| Crystal | Symmetry | Case | Theory | Remark | Result |
|---|---|---|---|---|---|
| tetragonal CuAgTlAlS4 | I-4, No. 82 | - | MACE-MPA-0+D3(BJ) (machine-learned potential) | - | volume 21.3 Å³/atom |
| tetragonal Ta4Pt2CoNiCu4Al4 | I-42m, No. 121 | - | r²SCAN | doubtful: the k-mesh, or the interpolation on it, may be too coarse | lattice constant a 6.044 Å; lattice constant c 12.39 Å |
| (1 1 0)-oriented tetragonal CaY2Ru surface | P4/mmm, No. 123 | 7.2 Å thick layer | HISS | doubtful: it includes the strain energy of another functional's geometry | surface energy 1.07 J/m2 |
| trigonal RbGeVCl6 | P312, No. 149 | neutral Cl self-interstitial (Cl_i), 27 atoms/cell | GGA-PBEsol | - | net spin moment of the cell 5 μB; largest spin moment on one atom 1.573 μB |
| (1 0 0)-oriented orthorhombic ZrNbSb surface | Pnma, No. 62 | 14.7 Å thick layer | mBEEF | - | calculated band gap 0.00 eV |
| ScNi5Al4 | P4/mmm | Ag substituting for Ni (14-fold site), 1 in 20 | SevenNet-0 (machine-learned potential) | - | substitution energy 1.45 eV |
| trigonal Cd4HgZnS6 | P3m1, No. 156 | neutral Cd self-interstitial (Cd_i), 36 atoms/cell | PBEsol+D3 | - | calculated widest gap near the Fermi level 0.669 eV; calculated gap between filled and empty levels 0.669 eV |
| tetragonal La2IrPt3Si4 | P-4m2, No. 115 | Pt-site Ga (GaPt) (4-fold site), 1 out of 12 | r²SCAN | - | substitution energy 1.52 eV |
| (0 0 1)-oriented orthorhombic Pd2Al surface | Pnma, No. 62 | 3.9 Å thick layer | GGA-PBEsol | - | work function 4.59 eV |
| LaYCu2O4 | P-3m1 | - | GGA-PBEsol | - | lowest optical phonon at the zone centre (negative if imaginary) 32.98 cm⁻¹ |
| (1 0 0)-oriented tetragonal YCoSi surface | P4/nmm, No. 129 | 3.9 Å thick layer | HSE | - | density of states within about 0.2 eV of the Fermi level 0.621 states/eV per atom |
| WSe2 | - | Sb substituting for W in a sheet, 1 in 12 | DFT-LDA | - | work function 5.37 eV |
| triclinic BiCrS3 | P-1, No. 2 | Bi-site Pb (PbBi), 1 out of 6 | rVV10 | - | net spin moment of the cell 17.04 μB; largest spin moment on one atom 2.822 μB |
| Sr3V2O8 | R-3m | Ti substituting for Sr (10-fold site), 1 in 6 | GGA-PBEsol | - | substitution energy 3.92 eV |
| trigonal Ti10Si7 | P-31m, No. 162 | neutral Ti vacancy (VTi) (site 2 of 3), supercell size: 34 atoms, chemical potential limit: Si-rich | r2SCAN+D3(BJ)-ATM | - | formation energy 1.87 eV |
| (1 1 0)-oriented cubic MgYCu2 surface | Fm-3m, No. 225 | 7.0 Å thick layer | MGGAC | - | work function 3.23 eV |
| (0 1 0)-oriented orthorhombic zinc metasilicate surface | Pnc2, No. 30 | 14.4 Å thick layer | HISS | - | ionization energy 8.49 eV |
| (0 0 1)-oriented rhombohedral NiGaO3 surface | R-3, No. 148 | 8.8 Å thick layer | HSE | doubtful: it includes the strain energy of another functional's geometry | surface energy 0.44 J/m2 |
| YbCuAs2 | P4/nmm | Ge substituting for As (8-fold site), 1 in 16 | r²SCAN | - | lattice constant a 3.891 Å; lattice constant c 9.771 Å; mean distance from the doped site to its 8 nearest neighbours 2.895 Å; change in volume per atom 0.041 % |
| triclinic Sn3Ge3STe5 | P1, No. 1 | neutral Sn vacancy (VSn) (next to 6 Te), 24 atoms per supercell, pure elements as reference | GGA-PBEsol | - | formation energy 0.72 eV |
| monoclinic LaN2 | C2/c, No. 15 | - | MACE-MPA-0 (machine-learned potential) | without LO-TO splitting | highest zone-center phonon frequency 1209 cm-1 |
| (0 1 0)-oriented monoclinic Cd2ZnWO6 surface | P21/c, No. 14 | 11.0 Å thick layer | GGA-PBEsol | - | calculated band gap 2.25 eV |
| orthorhombic K2SiP2 | Ibam, No. 72 | Si-site Ge (GeSi), 1 out of 6 | revTPSS | doubtful: it includes the strain energy of another functional's geometry | substitution energy 0.54 eV |
| (1 0 0)-oriented monoclinic WPt2Ni2 surface | C2/m, No. 12 | 9.0 Å thick layer | r²SCAN | - | work function 5.01 eV |
| NiAs-type aluminum arsenide | P63/mmc, No. 194 | Al-site Cu (CuAl), 16.7% Cu substitution | HSE | - | density of states within about 0.4 eV of the Fermi level 0.289 states/eV per atom |
| trigonal GaTeSiAs | P3m1, No. 156 | - | r2SCAN+D3(BJ) | - | volume 26.2 Å³/atom |
| (1 0 0)-oriented tetragonal TaRhCoZn surface | I-4m2, No. 119 | 8.0 Å thick layer | DFT-LDA | - | density of states within about 0.2 eV of the Fermi level 0.771 states/eV per atom |
| (1 1 0)-oriented monoclinic Ni5As surface | C2/m, No. 12 | 4.1 Å thick layer | DFT-LDA | doubtful | work function 5.09 eV |
| triclinic ZnInGaSe3Te | P1, No. 1 | neutral In self-interstitial (In_i), 35 atoms per supercell, pure elements as reference | r²SCAN | - | formation energy 2.24 eV |
| rhombohedral CaBi2RuO6 | R3, No. 146 | Bi-site Pb (PbBi) (site 1 of 2), 1 out of 6 | r2SCAN+rVV10 | doubtful: it includes the strain energy of another functional's geometry | substitution energy -0.45 eV |
| orthorhombic FeCoPt4Ni6 | Immm, No. 71 | - | r²SCAN | - | volume 12.5 Å³/atom |
| (1 0 0)-oriented tetragonal CaZrP surface | P4/nmm, No. 129 | 10.3 Å thick layer | r2SCAN+SOC | doubtful: it includes the strain energy of another functional's geometry | surface energy 1.27 J/m2 |